First-principles data

formula, space group, case, functional, density of states within about 0.4 eV of the Fermi energy [states/eV per atom]
AlLa3O, Cmcm, -, hybrid DFT (HSE06), 0.674
Pt4LaCa, F-43m, "Pd_Pt defect, sublattice concentration 1/16", hybrid DFT (HSE06), 0.502
HfZrTaSe6, P3m1, -, rev-vdW-DF2, 0.287
yttrium tetraboride, P4/mbm, "Al_B defect (site 1 of 3), sublattice concentration 1/32", hybrid DFT (HSE06), 0.105
Al3NiCoW3, P-62c, -, DFT (LDA), 0.776
Heusler AlNi2Hf, Fm-3m, "Al_Ni× defect, supercell of 32 atoms", DFT (LDA), 0.616
Al2CuIr, Cmme, "Pb_Ir defect, Pb doping level: 12.5%", DFT (r2SCAN), 0.262
Zn3Cu2Hf3, P-62m, "Xe_i× defect, supercell of 24 atoms", DFT (PBEsol), 0.583
ZnCu2AsS4, I-42m, "P_S defect, sublattice concentration 1/16", DFT (r2SCAN), 0.277
Mo7V2, P-3m1, "Vac_V× defect, supercell of 36 atoms", r2SCAN+rVV10+SOC, 0.636
YLaS2, R-3m, "V_S× defect, supercell of 28 atoms", optB88-vdW, 0.545
Ba2MgAu3Ge4, P-4m2, "Si substituting for Ge (site 1 of 3), 1 in 16", hybrid DFT (HSE06), 0.311